LAK on r2SCAN geometries predicts that anatase TiO2 (I41/amd) with Ta on 3.12% of the Ti sites (9.1×10²⁰ cm⁻³) (periodic array of neutral dopants, at the undoped r2SCAN lattice, no spin-orbit coupling) (remark: not checked against measurements) has an electron–dopant scattering potential (rms matrix element × cell volume) for states 0.66 Å⁻¹ apart and 0.12 eV from the band edge of 4 eV Å³.

r2SCAN gives SiGe (F-43m) with O replacing 1.56% of the Si atoms (3.7×10²⁰ cm⁻³) (neutral dopants periodically arranged in the ordered alloy, cell fixed to the undoped r2SCAN one, site point group 3m, spin-orbit interaction omitted) (remark: not checked against measurements; another form is close in energy, and other methods may prefer it) an electron–dopant scattering potential (rms matrix element × cell volume) for states 0.57 Å⁻¹ apart and 0.04 eV from the band edge of 55 eV Å³.

HSE06 on r2SCAN geometries predicts that InAlP2 (P-4m2) with Se on 3.12% of the P sites (6.8×10²⁰ cm⁻³) (ordered alloy, periodic array of neutral dopants, at the undoped r2SCAN lattice, no spin-orbit coupling) (remark: not checked against measurements) has an electron–dopant scattering potential (rms matrix element × cell volume) for states 1.11 Å⁻¹ apart and 0.14 eV from the band edge of 89 eV Å³.

LAK on r2SCAN geometries predicts that rutile GeO2 (P42/mnm) with Ce on 6.25% of the Ge sites (2.2×10²¹ cm⁻³) (periodic array of neutral dopants, at the undoped r2SCAN lattice, site symmetry mmm, no spin-orbit coupling) (remark: not checked against measurements; another form is close in energy, and other methods may prefer it) has an electron–dopant scattering potential (rms matrix element × cell volume) for states 0.90 Å⁻¹ apart and 1.89 eV from the band edge of 6 eV Å³.

LAK on r2SCAN geometries predicts that rutile GeO2:Mo (P42/mnm) with Mo_Ge on 6.25% of Ge sites, 2.2×10²¹ cm⁻³ (neutral dopants on a regular lattice, r2SCAN cell of the dopant-free crystal, SOC off) (remark: not checked against measurements) has an electron–dopant scattering potential (rms matrix element × cell volume) for states 0.90 Å⁻¹ apart and 1.89 eV from the band edge of 41 eV Å³.

HSE06 on r2SCAN geometries gives SiGe (F-43m) with Pb replacing 1.56% of the Si atoms (3.7×10²⁰ cm⁻³) (ordered-alloy model without spin-orbit coupling, periodic arrangement of neutral dopant atoms, undoped bulk r2SCAN cell dimensions) (remark: not checked against measurements) an electron–dopant scattering potential (rms matrix element × cell volume) for states 0.57 Å⁻¹ apart and 0.04 eV from the band edge of 38 eV Å³.

r2SCAN predicts that crystalline InGaZnO4 (R3m) at a substitutional Ta doping level of 1.4×10²¹/cm³ (Ga-site fraction 11.1%) (Ga and Zn on separate crystal planes, periodically arranged neutral dopants, cell fixed to the undoped r2SCAN one, site point group m, spin-orbit interaction omitted) (remark: not checked against measurements; another form is close in energy, and other methods may prefer it) has an electron–dopant scattering potential (rms matrix element × cell volume) for states 0.73 Å⁻¹ apart and 1.51 eV from the band edge of 56 eV Å³.

r2SCAN predicts that crystalline InGaZnO4 (R3m) containing 7.7×10²⁰ cm⁻³ of substitutional Ce on 6.25% of the Ga positions (host crystal with unmixed Ga and Zn layers at its undoped r2SCAN lattice constants, regularly spaced neutral dopants, without spin-orbit effects) (remark: not checked against measurements; its carriers are neither clearly free nor bound) has an electron–dopant scattering potential (rms matrix element × cell volume) for states 0.60 Å⁻¹ apart and 1.09 eV from the band edge of 78 eV Å³.